Nb-Fe-Ir-Al compound NbFeIrAl (F-43m, #216), (110) surface plane, 6.4 Å thick | HSE06 | magnetic moment 0.4 μB per atom
Fe2MnGeN (I4/mcm, #140), (100) surface plane, 7.7 Å thick | r²SCAN (remark: not the ground state) | magnetic moment 1.7 μB per atom
CmCl3 (P63/m) | LDA (VWN) | magnetic moment 1.8 μB per atom
Ca2MnBr6 (calcium manganese bromide) (C2/m, #12), 2D sheet, 2L | rVV10 | magnetic moment 0.6 μB per atom
MnNi4Ge6 (manganese nickel germanide) (I-42m, #121) | LDA | magnetic moment 0.3 μB per atom
Cu2MnGeTe4 (Fmm2, #42) | HSE06 | magnetic moment 0.6 μB per atom
KIrF6 (potassium iridium fluoride), thin (11-20)-oriented layer, approximately 8 Å thick, indexed in the unit cell of the ordered structure | HISS | magnetic moment 0.2 μB per atom
Fe-Co-Ni compound FeCoNi (P4/mmm, #123), (110) surface plane, 6.9 Å thick | PBEsol | magnetic moment 1.7 μB per atom
Ti-Fe-Rh compound Ti5Fe4Rh (P4/mmm, #123) | r²SCAN (remark: doubtful) | magnetic moment 0.2 μB per atom
Fe2Ir5Ni2 (C2/m) | HISS (remark: not the ground state) | magnetic moment 1.2 μB per atom
Mg-Co-Ga compound Mg2Co3Ga (P6_3/mmc, #194), (10-10) surface plane, 8.4 Å thick | HSE06 | magnetic moment 1.0 μB per atom
Fe-Ir compound Fe2Ir (C2/m, #12) | r²SCAN | magnetic moment 2.2 μB per atom
Nb4CrN5 (niobium chromium nitride) (I4/m, #87), (100) surface plane, 13.7 Å thick | PBEsol | magnetic moment 0.1 μB per atom
Co-Pd compound CoPd2 (C2/m, #12), (001) surface plane, 11.9 Å thick | HSE03 (remark: doubtful: the cells may be in different spin or electronic states, so their differences needn't come from the stated change) | magnetic moment 0.9 μB per atom
Co-Pt compound CoPt2 (P-62m, #189), (10-10) surface plane, 18.9 Å thick | HISS | magnetic moment 1.0 μB per atom
Pd-Ni compound Pd5Ni (C2/m, #12) | AM05 | magnetic moment 0.4 μB per atom
TlMnSbI6 (P312, #149), (11-20) surface plane, 11.3 Å thick | PBEsol | magnetic moment 0.6 μB per atom
VNbO4 (vanadium niobium oxide) (Cmm2, #35), (100) surface plane, 9.9 Å thick | HSE06 | magnetic moment 0.2 μB per atom
Fe-Ir-Zn compound FeIr3Zn2 (Cmmm, #65), (010) surface plane, 19.0 Å thick | r²SCAN | magnetic moment 0.7 μB per atom
Ca4MnHgO6 (calcium manganese mercury oxide) (C2/m, #12) | PBEsol | magnetic moment 0.4 μB per atom
L21 DyAg2In | PBEsol | magnetic moment 1.2 μB per atom
Cr-Co compound CrCo5, thin (100)-oriented layer, t_film ≈ 7 Å, surface ∥ parent {110}_cubic, outermost Co → Fe | r²SCAN (remark: doubtful) | magnetic moment 1.3 μB per atom
Cr-Mn-Ni compound CrMn2Ni (Fm-3m, #225), (110) surface plane, 8.0 Å thick | PBEsol (remark: doubtful) | magnetic moment 1.1 μB per atom
MnCo4Al3 (R-3m) | HISS | magnetic moment 1.0 μB per atom
Fe-Pt-Pd-Ni compound Fe2PtPdNi2 (P4/mmm, #123), (110) surface plane, 11.1 Å thick | r²SCAN | magnetic moment 1.4 μB per atom
Cr-Ir-Ga compound CrIrGa2 (Fm-3m, #225), (110) surface plane, 8.5 Å thick | HSE06 | magnetic moment 0.9 μB per atom
FrRuF6 (R-3m) | r2SCAN+D3(BJ) | magnetic moment 0.4 μB per atom
FeAuSb4 (iron gold antimonide) (P2_1/c, #14), (010) surface plane, 6.4 Å thick | HSE06 | magnetic moment 0.2 μB per atom
V-Mn-Ga compound VMn5Ga4 (P4/mmm, #123), (110) surface plane, 6.0 Å thick | PBEsol (remark: doubtful) | magnetic moment 1.2 μB per atom
Y2Cr2CSi2 (C2/m, #12), (100) surface plane, 12.8 Å thick | r2SCAN+rVV10 (remark: doubtful) | magnetic moment 0.4 μB per atom
MnBiSe2Br, thin (001)-oriented layer, about 13 Å thick, with arsenic in place of the outermost bismuth | LDA | magnetic moment 1.0 μB per atom
Mn-Fe compound MnFe (R-3m, #166) | OFR2 | magnetic moment 0.7 μB per atom